When a lanthanum-on-zirconium substitution paired with a hydrogen interstitial defect (La_Zr–H_i) in zircon (ZrSiO4) (charge +2, spin 1, about C1 symmetry, nucleus: H with 1 O at 0.99 Å and 1 La at 2.67 Å, part of the defect, 6.53 Å from the atom with the most spin) is calculated with HSE06 (remark: the defect's images may have set the spin's place), the ¹H isotropic hyperfine coupling constant is -0.02 MHz, the T(¹H) (A∥ = A_iso + 2T) is 0.20 MHz and the net spin within the atom's Voronoi cell is 0.000 electrons. When carbon on the silicon site paired with a hydrogen interstitial defect (C_Si–H_i) in 3C-carborundum (No. 216) (3C polytype, charge 0, spin 1/2, about C3v symmetry, nucleus: H with 1 C at 1.09 Å, part of the defect, 1.65 Å from the atom with the most spin) is calculated with HSE06, the ¹H isotropic hyperfine coupling constant is -24.4 MHz, the T(¹H) (A∥ = A_iso + 2T) is 19.0 MHz, the net spin within the atom's Voronoi cell is 0.042 electrons, the spin-up minus spin-down s occupation in the atom's PAW sphere is -0.005 electrons and the p-orbital spin population in the atom's PAW sphere is 0.008 electrons. We ran DD-PBE0 on HSE06 geometries on a silicon-on-zirconium substitution paired with a hydrogen interstitial defect (Si_Zr–H_i) in baddeleyite (zirconium(IV) oxide) (charge 0, spin 1/2, about C1 symmetry, nucleus: H with 1 O at 1.00 Å, part of the defect, 1.93 Å from the atom with the most spin) (remark: this charge is never the stable one) and found that its ¹H isotropic hyperfine coupling constant is -2.49 MHz, its T(¹H) (A∥ = A_iso + 2T) is 35.7 MHz and its net spin within the atom's Voronoi cell is 0.225 electrons. We ran DD-PBE0 on HSE06 geometries on a tungsten-on-hafnium substitution paired with a hydrogen interstitial defect (W_Hf–H_i) in HfZrO4 (hafnium zirconate) (No. 7) (polar orthorhombic phase, Hf and Zr in alternate (001) planes, charge 0, spin 1/2, about C1 symmetry, nucleus: H with 1 W at 1.65 Å and 1 Zr at 2.39 Å, part of the defect, 1.65 Å from the atom with the most spin) and found that its ¹H isotropic hyperfine coupling constant is -54.0 MHz, its T(¹H) (A∥ = A_iso + 2T) is 9.79 MHz and its net spin within the atom's Voronoi cell is -0.011 electrons. We ran r²SCAN on HSE06 geometries on an yttrium-on-hafnium substitution paired with a hydrogen interstitial defect (Y_Hf–H_i) in monoclinic hafnium(IV) oxide (charge +1, spin 1/2, about C1 symmetry, nucleus: H with 1 O at 0.98 Å and 1 Hf at 2.35 Å, part of the defect, 2.82 Å from the atom with the most spin) and found that its ¹H isotropic hyperfine coupling constant is -0.66 MHz, its T(¹H) (A∥ = A_iso + 2T) is 2.37 MHz and its net spin within the atom's Voronoi cell is -0.001 electrons. We ran r²SCAN on HSE06 geometries on a titanium-on-aluminum substitution paired with a hydrogen interstitial defect (Ti_Al–H_i) in AlN (aluminium nitride) (charge +1, spin 1/2, about Cs symmetry, nucleus: H with 1 N at 1.03 Å, part of the defect, 3.16 Å from the atom with the most spin) (remark: this charge is never the stable one) and found that its ¹H isotropic hyperfine coupling constant is -7.19 MHz, its T(¹H) (A∥ = A_iso + 2T) is 2.41 MHz and its net spin within the atom's Voronoi cell is 0.008 electrons. When Y on Ti's site next to interstitial H in anatase TiO2 (I41/amd) (charge +1, spin 1/2, about Cs symmetry, nucleus: H with 1 O at 0.97 Å, part of the defect, 4.98 Å from the atom with the most spin) is calculated with PBEsol on HSE06 geometries (remark: a lower, rearranged state exists), the ¹H isotropic hyperfine coupling constant is -0.03 MHz, the T(¹H) (A∥ = A_iso + 2T) is 0.49 MHz and the net spin within the atom's Voronoi cell is 0.000 electrons.